First-principles data

A defect pair of a vacant Zn site and Al at the Zn position in ZnSe (charge state -1, Cs symmetry) was studied in RPBE at r2SCAN's lattice, where its ⟨d(Al–Se)⟩ (defect Al, 4 neighbors, 64-site cell, 1 k-point) equals 2.416 Å.